At the r2SCAN+rVV10 level, NaAlF4(010) (Cmcm) on top of ZrO2(110) (Pca2_1) shows a work of interfacial separation of 1.35 J m-2, a minimum distance across the interface d_min of 2.16 Å and an interface dipole potential of -1.04 eV.
At the r2SCAN+rVV10 level, CoSi2(110) (Fm-3m) on top of Ni2Ge(001) (Pnma) shows a work of interfacial separation of 4.13 J m-2, a minimum distance across the interface d_min of 2.23 Å and a CPD of 0.296 eV.
At the r2SCAN+rVV10 level, TiCoSb(110) (F-43m) on top of CaMg2N2(10-11) (P-3m1) shows a work of interfacial separation of 1.27 J m-2, a minimum distance across the interface d_min of 2.00 Å and an interface dipole potential of 2.69 eV.
According to r2SCAN+rVV10, Ti(0001) (P6_3/mmc) on top of K2O(111) (Fm-3m) (remark: this method failed a lab check: work of separation) has a work of interfacial separation of 0.452 J m-2.
At the r2SCAN+rVV10 level, Al(111) (Fm-3m) on top of AlSb(111)B (F-43m), lattice match 3 (remark: this method failed a lab check: work of separation) shows a work of interfacial separation of 0.959 J m-2.
According to r2SCAN+rVV10, LiF(100) (Fm-3m) on top of Rb2CaH4(001) (I4/mmm) has a work of interfacial separation of 0.241 J m-2, a minimum distance across the interface d_min of 2.18 Å and an interface dipole potential of 0.455 eV.
According to r2SCAN+rVV10, Au(100) (Fm-3m) on top of ZrRu(100) (Pm-3m) has a work of interfacial separation of 3.85 J m-2, a minimum distance across the interface d_min of 2.76 Å and a CPD of 0.969 eV.
According to r2SCAN+rVV10, Sr(10-11) (P6_3/mmc) on top of ZrPtGe(001) (Pnma) has a work of interfacial separation of 2.14 J m-2, a minimum distance across the interface d_min of 2.81 Å and a CPD of -2.16 eV.
At the r2SCAN+rVV10 level, Pm(0001) (P6_3/mmc) on top of CaO(100) (Fm-3m) (remark: this method failed a lab check: work of separation) shows a work of interfacial separation of 0.964 J m-2.
According to r2SCAN+rVV10, Nb(110) (Im-3m) on top of MoP(10-10) (P-6m2) has a work of interfacial separation of 4.62 J m-2, a minimum distance across the interface d_min of 2.39 Å and a CPD of -0.719 eV.
According to r2SCAN+rVV10, P-3m1 MgO2H2(0001) on Fm-3m NaF(100) has a work of interfacial separation of 0.443 J m-2, a minimum distance across the interface d_min of 1.73 Å and an interface dipole potential of -0.883 eV.
At the r2SCAN+rVV10 level, GaAs(111)B (F-43m) on top of BaMg2Sb2(0001) (P-3m1) shows a work of interfacial separation of 1.10 J m-2, a minimum distance across the interface d_min of 2.60 Å and an interface dipole potential of 1.32 eV.
At the r2SCAN+rVV10 level, P63/mmc Hf(0001) on Cmcm Pd3S(001) shows a work of interfacial separation of 4.26 J m-2, a minimum distance across the interface d_min of 2.49 Å and a CPD of -0.312 eV.
At the r2SCAN+rVV10 level, Im-3m W(110) on Pm-3m SrTiO3(110) (remark: this method failed a lab check: work of separation) shows a work of interfacial separation of 2.00 J m-2.
At the r2SCAN+rVV10 level, TaSi2(0001) (P6_422) on top of AlN(11-20) (P6_3mc), lattice match 2 (remark: this method failed a lab check: work of separation) shows a work of interfacial separation of 2.36 J m-2.
According to r2SCAN+rVV10, LuMg(100) (Pm-3m) on top of MgS(100) (Fm-3m) (remark: this method failed a lab check: work of separation) has a work of interfacial separation of 1.78 J m-2.